DFT (r2SCAN) predicts that Ba2ReH7 in Cm has a shortest distance from Re to its first shell of neighbours of 1.683 Å and a longest distance from Re to its first shell of neighbours of 1.790 Å.